Simulation summary

According to DFT (r2SCAN), Y₂CoZn in P4/mmm, no. 123 has a principal EFG component Vzz at the Zn site of -1.92 ×10²¹ V/m², an EFG asymmetry parameter η at the Zn site of 0.00, an abs(CQ) for Zn of 5.65 MHz and a Zn NQR frequency ν_NQR (highest line) of 1.70 MHz. At the DFT (r2SCAN) level, Ti4Pt5Zn in P4/mmm shows a principal EFG component Vzz at the Zn site of -0.55 ×10²¹ V/m², an EFG asymmetry parameter η at the Zn site of 0.00, an abs(CQ) for Zn of 1.61 MHz and a Zn NQR frequency ν_NQR (highest line) of 0.484 MHz. At the DFT (r2SCAN) level, Y₆SbP₄ in Cmcm, no. 63 shows a principal EFG component Vzz at the Sb site of -11.5 ×10²¹ V/m², an EFG asymmetry parameter η at the Sb site of 0.79, an abs(CQ) for Sb of 151 MHz and a Sb NQR frequency ν_NQR (highest line) of 41.3 MHz. At the r²SCAN+rVV10 level, Rb₂NaYbBr₆ in Fm3̄m, no. 225 shows a principal EFG component Vzz at the Rb site of -0.112 ×10²¹ V/m², an EFG asymmetry parameter η at the Rb site of 0.00, an abs(CQ) for Rb of 0.361 MHz, a Rb NQR frequency ν_NQR (highest line) of 0.181 MHz, a principal EFG component Vzz at the Na site of 0.015 ×10²¹ V/m² and an EFG asymmetry parameter η at the Na site of 0.00.